| crystal | space group | system | functional | theoretical band gap [eV] |
|---|---|---|---|---|
| BaIr4In6(0 0 1) surface | I-42m, tetragonal | 9.9 Å film | HSE06 | 0.00 |